Calculated properties

monoclinic Br6 F3 Lu2 Y1 (C2/m), +1% [001] uniaxial strain, lateral dimensions fixed / r2SCAN+D3(BJ) / calculated bandgap 4.14 eV
ilmenite CdSnO3 (R-3), +1.5% uniaxial strain along [11-20] / DD-r2SCANH / calculated direct gap E_g,dir 3.744 eV; vs experimental value: unstrained CdSnO3 (ilmenite, R-3): band gap = 3.07 eV
Y2O (P63mc) / r2SCAN+rVV10 / enthalpy of formation -2.02 eV per atom
monoclinic Ge1 K3 Se3 (C2/m), (010) plane strained biaxially by -3.6%, remaining dimensions unchanged / r²SCAN / ε_s 7.5
tetragonal As4 Mg2 Pb1 Si1 (I-4) / BEEF-vdW / C13 37.62 GPa / C33 62.64 GPa / C44 31.16 GPa / Voigt-Reuss-Hill Poisson ratio ν_VRH 0.293 / speed of sound (longitudinal, polycrystalline) 4.172 km/s / v_t (polycrystal) 2.257 km/s
monoclinic Bi1 O4 Sc1 (C2/c) / GW (G₀W₀@PBEsol) / calculated bandgap 2.20 eV
La2Sc3P4As (Imm2), +2.4% biaxial strain in the (010) plane / r²SCAN / density of states within about 0.2 eV of the Fermi energy 0.073 states/eV per atom / E(ε) − E(0) 15.31 meV/atom / average in-plane normal stress (+ tensile, − compressive) 4.196 GPa
Pd2In3 (P-3m1), +1.2% uniaxial strain along [0001] / MACE-MPA-0 (machine-learned potential) / E(ε) − E(0) 1.127 meV/atom / σ_uniaxial (tensile > 0) 1.417 GPa
ferruccite (NaBF4) (Cmcm), at 3 GPa / GGA-PBEsol (remark: without LO-TO splitting) / top zone-centre optical mode 1104 cm-1
cubic F6 Hf1 Nb1 (Fm-3m) / SCAN (remark: doubtful: a missing or small moment may come from starting with too little spin, or none) / density of states within about 0.2 eV of the Fermi energy 1.327 states/eV per atom
antiperovskite Sr3SnO / DFT-LDA / volume per atom 25.4 Å^3/atom
monoclinic ordered FrCs0.5K1.5Cl3 (C2/m) / PET-MAD-S 1.6+D3(BJ) (machine-learned potential) / shear modulus (VRH average) 8.05 GPa / aggregate Young's modulus Y (VRH) 20.81 GPa / Voigt-Reuss-Hill Poisson ratio ν_VRH 0.293 / speed of sound (longitudinal, polycrystalline) 2.837 km/s / v_t (polycrystal) 1.535 km/s / elastic-constant Debye temperature T_D 153.3 K
triclinic S2 Se3 Sn3 Te1 (P1) / HSE / calculated bandgap 1.10 eV
monoclinic Ag4 S3 Te1 Ti1 (Cm) / HSE / mean nearest-neighbour (NN) distance of tellurium for a coordination number of 5 2.768 Å / mean nearest-neighbour (NN) distance of sulfur for a coordination number of 5 2.530 Å
YScO4 (Cm), +2% biaxial strain in the (010) plane, other dimensions held / r²SCAN / calculated bandgap 3.95 eV
hexagonal F1 I2 Y1 (P63/mmc), -1.5% (11-20) biaxial strain / rVV10 / lowest q = 0 optical phonon frequency ν_opt (minus sign if imaginary) 20.04 cm-1
rhombohedral Co1 F6 Sn1 (R-3) / r²SCAN (remark: without LO-TO splitting) / top zone-centre optical mode 601 cm-1
Mo2SeTe3 (Pm), -1.5% uniaxial strain along [100] / r2SCAN+D3(BJ) / density of states within about 0.2 eV of the Fermi energy 0.202 states/eV per atom / E(ε) − E(0) 2.222 meV/atom / σ_uniaxial (tensile > 0) -1.995 GPa
tetragonal Ba1 H6 Mg2 (P4/mmm) / GGA-PBEsol / volume per atom 13.5 Å^3/atom
hexagonal B2 P1 Se1 Ti4 (P-6m2) / GGA-PBEsol / density of states within about 0.2 eV of the Fermi energy 0.565 states/eV per atom / shear modulus (VRH average) 96.91 GPa / aggregate Young's modulus Y (VRH) 241.7 GPa / C11 237.3 GPa / C12 101.7 GPa / C13 116.1 GPa
trigonal Ag2 Cu3 Pt1 (P-3m1) / OFR2 / enthalpy of formation 0.03 eV per atom
rhombohedral ordered PbSe0.8Te0.2 (R-3m) / r2SCAN+rVV10 / calculated direct gap E_g,dir 0.722 eV
B2 NiMn (Pm-3m), +1.5% uniaxial strain along [111] / r²SCAN (remark: without LO-TO splitting) / top zone-centre optical mode 263 cm-1
L12 CrPt3, +0.75% (110) biaxial strain / r²SCAN / density of states within about 0.2 eV of the Fermi energy 1.263 states/eV per atom / average electron speed at the Fermi level 3.082 10⁵ m/s / DOS spin polarization near E_F 50.14 % / largest local magnetic moment (spin contribution) 3.202 Bohr magnetons / E(ε) − E(0) 1.958 meV/atom / average in-plane normal stress (+ tensile, − compressive) 2.833 GPa; vs experimental value: unstrained CrPt3 (Pm-3m): ordered moment = 2.22 μB (for Cr, 300 K, ordered alloy)
InCu3O2 (R-3m), at 15 GPa / r²SCAN / volume per atom 13.2 Å^3/atom
tetragonal As2 Cu1 O2 Y2 Zn1 (P-4m2) / GGA-PBEsol / lowest q = 0 optical phonon frequency ν_opt (minus sign if imaginary) 63.36 cm-1
Ni2PdGe (P4/mmm) / r2SCAN+rVV10 / density of states within about 0.2 eV of the Fermi energy 0.510 states/eV per atom / average electron speed at the Fermi level 1.751 10⁵ m/s
monoclinic Ge1 Si1 Ti1 (C2/m) / GGA-PBEsol / volume per atom 14.7 Å^3/atom
ZrCuAg2 (I-4m2) / r2SCAN+SOC / density of states within about 0.2 eV of the Fermi energy 0.754 states/eV per atom / average electron speed at the Fermi level 4.087 10⁵ m/s
Mg2Y3In (P-3m1) / DFT-LDA / density of states within about 0.4 eV of the Fermi energy 0.863 states/eV per atom
orthorhombic Al5 As1 N2 P2 (Imm2) / HISS / calculated direct gap E_g,dir 2.827 eV
TiZn2Al (P4/mmm) / HSE (remark: without LO-TO splitting) / top zone-centre optical mode 345 cm-1